Simulation summary

[PBEsol] KSnAs [P63mc], (10-10) surface, 14.2 Å film: work function Φ = 3.48 eV
[r²SCAN] δ-Pd2Al3, (0001)-oriented surface, 20.9 Å thin film: work function Φ = 4.31 eV
[r²SCAN] CrB-type CaSi [Cmcm], (001) surface, 9.7 Å film: work function Φ = 3.46 eV
[PBE] Pt1 Se1 Te1 [P3m1], (11-20)-oriented surface, 9.8 Å thin film: work function Φ = 4.96 eV
[PBEsol] Co3 La2 [Cmce], (110)-oriented surface, 8.5 Å thin film: work function Φ = 3.06 eV
[PBE+rVV10L] IrCuAl2 [Cmme], (110) surface, 10.8 Å film: work function Φ = 4.80 eV
[PBE] Mo2 W5 [Fmmm], (100)-oriented surface, 4.8 Å thin film: work function Φ = 4.17 eV
[PBEsol] Se1 V1 [P63/mmc], (11-20)-oriented surface, 7.3 Å thin film (remark: not the ground state): work function Φ = 4.38 eV
[rVV10] FeB-type TiSi, (100)-oriented surface, 12.9 Å thin film: work function Φ = 3.22 eV
[PBE+D3(BJ)] HfTe2 [P-3m1], sheet, 5 layers: work function Φ = 4.74 eV
[PBE] HFeSe2 [Pnma], (100) surface, 6.0 Å film (remark: doubtful): work function Φ = 4.75 eV
[PBEsol] CdO [Fm-3m], (001) surface, 9.4 Å film (remark: doubtful): work function Φ = 4.97 eV